First-principles data

Crystal, Space group, Method, Calculated smallest valence-to-conduction band gap at the same k-point [eV]
AuAlS2, Ibam, r²SCAN+D3(BJ), 2.057